First-principles data

one Ni adatom on strained W(110) (ε_xx = ε_yy = +1.5%) | r2SCAN+rVV10 | closest W separation at the diffusion saddle point (lowest-barrier hop): 2.34 Å | height above the topmost atom of the clean surface at the saddle point of the lowest-barrier hop: 1.83 Å | Bader charge at the saddle point of the lowest-barrier hop: -0.34 e | absolute Hirshfeld spin moment of the adatom at the saddle point of the easiest hop: 0.00 μ_B